DFT results

Within rev-vdW-DF2, SiCl2I adsorbed on Ti5Si3(0001) exposing both Si and Ti atoms (remark: the program warned about an electronic state) is found to have a shortest Cl–Ti bond length between adsorbate and surface of 2.63 Å, a shortest Si–Ti bond length between adsorbate and surface of 2.58 Å, a shortest I–Ti bond length between adsorbate and surface of 2.98 Å, a longest chlorine-silicon bond length in the adsorbate of 2.17 Å and a Si–I bond distance in the adsorbate of 2.56 Å.
SiH2Cl2 adsorbate on fluorinated anatase TiO2(001), σ(terminal F) = 4.7 nm⁻² (coverage 0.78 per nm², intact) was studied in r²SCAN+rVV10 (remark: partly dissociated, with a bond stretched by over 18%; the real surface's reconstruction is left out; at best metastable, as a reacted form is lower in r2SCAN+rVV10), where its shortest bond from adsorbate Cl to surface Ti equals 2.36 Å, its shortest bond from adsorbate H to surface Ti equals 2.03 Å, its shortest bond from adsorbate Si to surface O equals 1.67 Å, its largest-magnitude change in Si-Cl bond length on adsorption (signed) equals 0.512 Å and its largest-magnitude change in Si-H bond length on adsorption (signed) equals 0.087 Å.